First-principles data

Calculations on the open step along [11-2] on the (111) surface of Al [Fm-3m] (unreconstructed, one layer high, from the vicinal (132) surface with terraces 5.7 Å wide, for the Al atom with 10 neighbours within 3.41 Å) with DFT-PBEsol yield an atomic shift from the bulk-truncated position perpendicular to the vicinal plane (positive toward the vacuum) of 0.13 Å and a mean bond strain with respect to the bulk crystal of 0.7 %.
Calculations on RuAl(111) [Pm$\bar{3}$m] (Al atom 2.49 Å below the topmost atom on the Ru-terminated face of a relaxed 15.5 Å thick (1×1) slab, opposite face Al-terminated, cleaved between planes 0.86 Å apart) with DFT (r2SCAN) (remark: r2SCAN probably overstates the clean faces' magnetism) yield a vertical shift from the bulk lattice site (positive towards the vacuum) of -0.08 Å, a lateral atomic relaxation from the bulk-truncated position of 0.00 Å, a net Bader charge of 2.07 e, a minimum Al-Ru distance of 2.486 Å and a site-resolved magnetic moment of 0.02 μ_B.
With DFT (r2SCAN), we obtain for CoSi$_2$(311) [Fm$\bar{3}$m] (fluorite-type structure, 16.0 Å slab, relaxed in the 1×1 cell, cut between atomic planes 0.40 Å apart, with Co outermost on one side and Si on the other, on the side cut with Si outermost, for the outermost Si atom) (remark: may be of another magnetic state; r2SCAN probably overstates the clean faces' magnetism) a vertical shift from the bulk lattice site (positive towards the vacuum) of -0.19 Å, a lateral atomic relaxation from the bulk-truncated position of 0.08 Å, a net Bader charge of 0.28 e and a minimum Si-Co distance of 2.227 Å.
With DFT-PBEsol, we obtain for the ledge along [1$\bar{1}$1] on the (110)-oriented surface of NiAl [Pm$\bar{3}$m] (unreconstructed monolayer-high step modeled by a (4 3 $\bar{1}$) vicinal slab with 8.2 Å terraces, site-averaged over Ni having 10 neighbors within a radius of 2.98 Å) an atomic shift from the bulk-truncated position perpendicular to the vicinal plane (positive toward the vacuum) of -0.12 Å, a mean bond strain with respect to the bulk crystal of -2.0 % and an ε$_d$ − E$_F$ (occupied states only) of -1.99 eV.
Calculations on the open [1$\bar{1}$00] step on the (0001) surface of Ru [P6$_3$/mmc] (stepped (1 1 $\bar{2}$ 11) face without reconstruction, monolayer steps, 7.4 Å terrace width, two alternating steps averaged, mean of the 10-coordinate Ru atoms counting bonds up to 3.15 Å) with DFT-PBEsol yield an atomic shift from the bulk-truncated position perpendicular to the vicinal plane (positive toward the vacuum) of -0.01 Å, a mean bond strain with respect to the bulk crystal of -0.3 % and an ε$_d$ − E$_F$ (occupied states only) of -2.85 eV.
Calculations on the ledge along [011] on the (100)-oriented surface of Ir [Fm$\bar{3}$m] (stepped (11 $\bar{1}$ 1) face without reconstruction, monolayer steps, 14.9 Å terrace width, 7-coordinate Ir atom counting bonds up to 3.25 Å) with DFT-PBEsol yield an atomic shift from the bulk-truncated position perpendicular to the vicinal plane (positive toward the vacuum) of -0.17 Å, a mean bond strain with respect to the bulk crystal of -2.3 % and an ε$_d$ − E$_F$ (occupied states only) of -2.85 eV.
Calculations on the open step along [11-2] on the (111) surface of Al3Sc (L12 structure, unreconstructed, one layer high, from the vicinal (132) surface with terraces 5.8 Å wide, lowest-energy edge termination in PBEsol at midway chemical potentials, whose least coordinated atom is Sc with 6 neighbours, with 0.33 more Sc atoms per period than the crystal and its terraces would have, for the Sc atom with 11 neighbours within 3.46 Å) with DFT-PBEsol yield an atomic shift from the bulk-truncated position perpendicular to the vicinal plane (positive toward the vacuum) of 0.01 Å, a mean bond strain with respect to the bulk crystal of 0.3 % and an ε$_d$ − E$_F$ (occupied states only) of -1.68 eV.
Calculations on a kink in a step parallel to the [011] direction on the (100) facet of Cu [Fm$\bar{3}$m] (kinked (29 $\bar{5}$ 3) surface without reconstruction, kink separation 10.1 Å, terraces of width 9.1 Å, 11-coordinate copper atom counting bonds up to 3.03 Å) with DFT-PBEsol yield an atomic shift from the bulk-truncated position perpendicular to the vicinal plane (positive toward the vacuum) of 0.03 Å, a mean bond strain with respect to the bulk crystal of -0.5 % and an ε$_d$ − E$_F$ (occupied states only) of -2.83 eV.
With DFT-PBEsol, we obtain for the ledge along [010] on the (100)-oriented surface of Rh [Fm$\bar{3}$m] (stepped (401) face without reconstruction, monolayer steps, 7.5 Å terrace width, 11-coordinate Rh atom counting bonds up to 3.20 Å) an atomic shift from the bulk-truncated position perpendicular to the vicinal plane (positive toward the vacuum) of 0.03 Å, a mean bond strain with respect to the bulk crystal of -0.8 % and an ε$_d$ − E$_F$ (occupied states only) of -3.00 eV.
With DFT-PBEsol, we obtain for the open [11$\bar{2}$] step on the (111) surface of NiSi$_2$ (CaF2 type, unreconstructed, intact Si-Ni-Si terrace layer, step height 1 layer, vicinal plane (132), terrace width 7.6 Å, 3rd lowest-energy edge (PBEsol, midpoint μ), min. CN = 4 at Ni, ΔN_Si = −1 per period vs. bulk + terraces, for Ni with CN = 4 (r$_{cut}$ = 2.80 Å)) an atomic shift from the bulk-truncated position perpendicular to the vicinal plane (positive toward the vacuum) of -0.21 Å, a mean bond strain with respect to the bulk crystal of -4.8 % and an ε$_d$ − E$_F$ (occupied states only) of -2.29 eV.
Calculations on Mo(310) [Im$\bar{3}$m] (slab t = 15.9 Å, (1×1) relaxed, layer spacing at cut d = 1.00 Å, Mo site 1.75 Å below top atom) with DFT (r2SCAN) (remark: r2SCAN probably overstates the clean faces' magnetism) yield a vertical shift from the bulk lattice site (positive towards the vacuum) of 0.03 Å, a lateral atomic relaxation from the bulk-truncated position of 0.01 Å, a net Bader charge of 0.02 e and a nearest-neighbour Mo-Mo distance of 2.599 Å.
Calculations on the (110) surface of TaAl3 [I4/mmm] (D022 structure, 16.3 Å slab, relaxed in the 1×1 cell, cut between atomic planes 1.36 Å apart, with Al outermost on one side and Ta and Al on the other, on the side cut with Al outermost, for the Al atom 1.04 Å below the outermost atom) with DFT (r2SCAN) yield a vertical shift from the bulk lattice site (positive towards the vacuum) of 0.20 Å, a lateral atomic relaxation from the bulk-truncated position of 0.00 Å, a net Bader charge of 0.49 e and a minimum Al-Ta distance of 2.717 Å.
With DFT (r2SCAN), we obtain for TiN(111) [Fm$\bar{3}$m] (relaxed 1×1 slab, t = 17.1 Å, layer spacing d = 1.22 Å at the cut, as-cleaved N/Ti surfaces, uppermost Ti on the Ti surface) (remark: r2SCAN probably overstates the clean faces' magnetism) a vertical shift from the bulk lattice site (positive towards the vacuum) of -0.08 Å, a lateral atomic relaxation from the bulk-truncated position of 0.00 Å, a net Bader charge of 1.03 e, a minimum Ti-N distance of 2.058 Å and a site-resolved magnetic moment of 0.41 μ_B.
With DFT-PBEsol, we obtain for the ledge along [1$\bar{1}$1] on the (110)-oriented surface of W [Im$\bar{3}$m] (stepped (5 4 $\bar{1}$) face without reconstruction, monolayer steps, 11.6 Å terrace width, 8-coordinate W atom counting bonds up to 3.28 Å) an atomic shift from the bulk-truncated position perpendicular to the vicinal plane (positive toward the vacuum) of -0.18 Å, a mean bond strain with respect to the bulk crystal of -2.6 % and an ε$_d$ − E$_F$ (occupied states only) of -2.23 eV.
Calculations on the (10-10) surface of SiC [P63mc] (4H polytype, 16.0 Å slab, relaxed in the 1×1 cell, cut between atomic planes 0.89 Å apart, with Si and C outermost on both sides, for the outermost C atom) with DFT (r2SCAN) yield a vertical shift from the bulk lattice site (positive towards the vacuum) of -0.12 Å, a lateral atomic relaxation from the bulk-truncated position of 0.08 Å, a net Bader charge of -2.47 e and a minimum C-Si distance of 1.716 Å.
Calculations on the ledge along [1$\bar{1}$0] on the (110)-oriented surface of WSi$_2$ (C11b structure, unreconstructed, one layer high, from the vicinal (3 3 -2) surface with terraces 11.7 Å wide, lowest-energy edge termination in PBEsol at midway chemical potentials, whose least coordinated atom is Si with 5 neighbours, with 1 more Si atom per period than the crystal and its terraces would have, for the Si atom with 9 neighbours within 3.13 Å) with DFT-PBEsol yield an atomic shift from the bulk-truncated position perpendicular to the vicinal plane (positive toward the vacuum) of 0.20 Å and a mean bond strain with respect to the bulk crystal of 1.4 %.